According to r2SCAN-L, the neutral Rh vacancy in Mg2RhSi in P6_3/mmc (32-atom simulation cell, with respect to the elemental phases) (remark: doubtful: it includes the strain energy of another functional's geometry) has a defect formation energy of 3.48 eV. At the MACE-MPA-0 (machine-learned potential) level, the neutral Te vacancy (next to 3 Sb) in BiSb2Te3 in P-3m1 (48-atom simulation cell, with respect to the elemental phases) (remark: doubtful: it includes the strain energy of another functional's geometry) shows a defect formation energy of 1.21 eV. At the hybrid DFT (HSE06) level, a neutral Te-on-Pb antisite defect in dugganite-type Pb3Mn3P2TeO14 (46-atom simulation cell, with respect to the elemental phases) (remark: not the ground state) shows a defect formation energy of 2.68 eV. At the DFT-PBEsol level, the neutral Na vacancy in NaGdS2 in R-3m (28-atom simulation cell, with respect to the elemental phases) shows a defect formation energy of 3.43 eV. At the r2SCAN+D4 level, the neutral O vacancy (next to 2 Al, 1 Cu and 1 In) in Cu2InAlO4 in Pmma (32-atom simulation cell, with respect to the elemental phases) shows a defect formation energy of 4.24 eV. According to DFT (r2SCAN), the neutral O vacancy (site 3 of 3) in La2NiPtO6 in P2_1/c (40-atom simulation cell, with respect to the elemental phases) has a defect formation energy of 3.09 eV. According to TM, the neutral Hf vacancy (site 1 of 3) in Hf5In3 in Cmmm (32-atom cell, In-rich growth conditions) (remark: doubtful: it includes the strain energy of another functional's geometry) has a defect formation energy of 1.97 eV. According to SOGGA, the neutral Rh vacancy (5-fold site) in SrRh2Sn2 in P4/nmm (30-atom simulation cell, with respect to the elemental phases) (remark: doubtful: it includes the strain energy of another functional's geometry) has a defect formation energy of 1.08 eV. According to hybrid DFT (HSE06), the neutral Hg vacancy (next to 1 As and 1 Cl) in Hg2AsCl2 in C2/m (40-atom simulation cell, with respect to the elemental phases) (remark: doubtful: it includes the strain energy of another functional's geometry) has a defect formation energy of 3.63 eV. At the DFT (r2SCAN) level, a neutral Gd-on-Mn antisite in GdMnGe2O7 in Cmme (44-atom cell, from the pure elements) (remark: doubtful: it includes the strain energy of another functional's geometry) shows a defect formation energy of -3.01 eV. According to optPBE-vdW, a neutral Y vacancy (next to 4 Ge and 8 Zn) in Y2Zn3Ge in Fmmm (36-atom cell, from the pure elements) (remark: doubtful: it includes the strain energy of another functional's geometry) has a defect formation energy of 2.84 eV. At the DFT (r2SCAN) level, a neutral Nb vacancy in NbIrCo2 in P4/mmm (32-atom cell, from the pure elements) shows a defect formation energy of 4.39 eV. According to hybrid DFT (HSE06), the neutral C vacancy (site 4 of 4) in HfTa5C6 in P4/mmm (48-atom simulation cell, with respect to the elemental phases) (remark: doubtful: it includes the strain energy of another functional's geometry) has a defect formation energy of 0.66 eV. At the r2SCAN+D3(BJ)-ATM level, the neutral P vacancy (site 2 of 5) in TaNb5AsP5 in P1 (48-atom simulation cell, with respect to the elemental phases) shows a defect formation energy of 4.56 eV. At the hybrid DFT (HSE06) level, the neutral Hf vacancy in Hf2CSe MAX phase (32-atom simulation cell, with respect to the elemental phases) (remark: doubtful: it includes the strain energy of another functional's geometry) shows a defect formation energy of 3.85 eV. According to SCAN+rVV10, a neutral Fe vacancy in AgFeI4 in I-4 (30-atom cell, from the pure elements) (remark: not the ground state; doubtful: it includes the strain energy of another functional's geometry) has a defect formation energy of 2.99 eV.